Simulation summary

Crystal; Space group; Method; Cohesive energy by AFQMC [eV per atom]; Share of the cohesive energy that comes from correlation [%]
NaSrTeF; P4/nmm; AFQMC on cohesion (with the RPA's size correction); 3.919; 28